{"formula": "Sb in place of one Si atom 4.2 Å below the Si-terminated MnP-type RhSi(011) surface", "case": "axes b < a < c", "xc": "rev-vdW-DF2", "Sb height above the topmost atoms of the clean surface [angstrom]": -4.19, "displacement Δr of Sb from its nominal lattice site [angstrom]": 0.26, "nearest Sb–Rh separation [angstrom]": 2.55, "nearest Sb–Si separation [angstrom]": 2.82, "Bader charge on Sb [e]": 0.62, "largest atomic displacement in the host lattice [angstrom]": 0.43}